| Crystal | Symmetry | Theory | Mass per unit volume [g/cm^3] | Energy above the convex hull of competing phases [meV/atom] | Atomization energy per atom [eV/atom] |
|---|---|---|---|---|---|
| orthorhombic SnZnSe2 | No. 33 | r²SCAN+rVV10 | 5.51 | 127 | 3.17 |
| I-copper tungsten sulfide | No. 121 | r²SCAN | 4.69 | 7 | 4.48 |